SrPbF$_6$ [R$\bar{3}$] by PBEsol => elastic constant C33 118.8 GPa, elastic constant C44 11.12 GPa, longitudinal speed of sound in a polycrystal 3.379 km/s, transverse speed of sound in a polycrystal 1.734 km/s, elastic Debye temperature 242.7 K
AlSe [P6$_3$mc], on the lattice of GaSe by r2SCAN+D3(BJ) => elastic constant C33 45.53 GPa, elastic constant C44 11.35 GPa, Poisson's ratio (Hill average) 0.253
MgIn$_2$HfO$_6$ [R$\bar{3}$], on the lattice of MgLa2HfO6 by r2SCAN => elastic constant C33 160.7 GPa, elastic constant C44 56.82 GPa, Poisson's ratio (Hill average) 0.255, longitudinal speed of sound in a polycrystal 5.084 km/s, transverse speed of sound in a polycrystal 2.914 km/s, elastic Debye temperature 410.1 K
ordered Pb$_2$MgSe$_{2.5}$Te$_{0.5}$ [P$\bar{3}$m1], on the lattice of Pb4Cd2Se5Te by HSE06 => elastic constant C33 79.70 GPa, elastic constant C44 34.34 GPa, Poisson's ratio (Hill average) 0.264, longitudinal speed of sound in a polycrystal 3.467 km/s, transverse speed of sound in a polycrystal 1.964 km/s, elastic Debye temperature 214.2 K